DFT results

ScCo3Ge3 (Pnma) | r2SCAN | magnetic moment per atom: 0.00 μ_B/atom
Fe3Rh4In (P4/mmm) | r2SCAN | shear modulus: 68 GPa | Young's modulus (Y): 182 GPa
RbK5Si6B18 (P-3m1) | HSE06 | calculated E_gap: 3.02 eV
Mg2MnRuN4 (P-1) | r2SCAN | largest atomic magnetic moment: 2.57 μB | saturation magnetisation μ_0M_s: 0.00 T | absolute spin polarisation at the Fermi level: 0.00 % | magnetic energy difference ΔE = E_other − EFM (lowest-energy other order): -17 meV per magnetic atom
Sb2Se2S (0001) (P-3m1) | r2SCAN+rVV10 | VBM depth below vacuum: 5.42 eV
CaB2TeO6 (P1) | r2SCAN | calculated E_gap: 3.84 eV
Mg3SnP2Se2 (Pmc21) | r2SCAN+rVV10 | calculated E_gap: 1.39 eV
Hf2W3Tc2Zn (P4/mmm), compare: mixture | LDA | DFT-LDA bandgap Eg: 0.00 eV
Al2SnO5 (P2/m) | r2SCAN | formation energy from the elements: -2.72 eV/atom
CaB2C2 (I4/mcm) | r2SCAN+rVV10 | V/N: 10.5 Å3/atom
Ca3Co5Al2Si5 (Imm2) | r2SCAN | magnetic moment per atom: 0.00 μ_B/atom
FeV2O5 (P-1) | r2SCAN+U | magnetic moment per atom: 0.25 μ_B/atom
CoAlB3O7(OH) (P-43m) | r2SCAN | formation energy from the elements: -2.31 eV/atom
niobium arsenide (NbAs) (I41md), (110) facet | r2SCAN | WF: 3.97 eV
wurtzite-derived cadmium germanium nitride, light: 520, lifetime: 1, gap: HSE06, bands: semilocal | a photovoltaic cell's simulation (drift-diffusion, with HSE06's gap and AMSET on r2SCAN's bands) | optical-to-electrical conversion efficiency under 520 nm laser irradiation: 50.6 % | open-circuit photovoltage under laser excitation at 520 nm: 1.75 V | short-circuit current per unit incident power under 520 nm laser illumination: 399 mA/W | PV cell fill factor under monochromatic laser light at 520 nm: 72 %
Re2TcO6 (P-31m) | HSE06 | calculated E_gap: 0.76 eV